Simulation summary

PET-MAD-S 1.6 (machine-learned potential) predicts that YAlN2 (space group P3m1) has an E_form of -1.44 eV/atom. vdW-DF-C09 predicts that tetragonal SnAg4Li2Ge (space group P4/mmm) (m/n superlattice, m = 1, n = 1) has an electronic density of states near the Fermi level (within about 0.4 eV) of 0.227 states/eV per atom. LDA gives hexagonal Co2Fe (space group P-6m2) a magnetic moment of 1.70 μB per atom. PBEsol predicts that tetragonal Pt3Co3MoFe (space group P-4m2) (m/n superlattice, m = 1, n = 1) has an electronic density of states near the Fermi level (within about 0.4 eV) of 0.944 states/eV per atom, a spin polarisation in the vicinity of the Fermi level of -40.49 % and a largest atomic spin magnetic moment of 3.007 μ_B.